First-principles data

At the r2SCAN level, an In atom (bonded to 5 O at 2.06 to 2.25 Å) in amorphous InGaZnO4 (defect-free, quenched sample 4) (remark: such values missed their lab check, which had only other elements; a learned potential made the glass) shows a C_Q(¹¹⁵In) of -172 MHz and an asymmetry parameter η of the electric field gradient tensor of 0.67.